DFT-HSE06 gives the (001) surface of Fe2Ir [Cmcm] (8.0 Å film) (remark: not the ground state) an electronic density of states near the Fermi level (within about 0.2 eV) of 0.385 states/eV per atom, a spin polarisation near the Fermi level of -16.28 % and a highest spin magnetic moment among all atomic sites of 3.336 μB.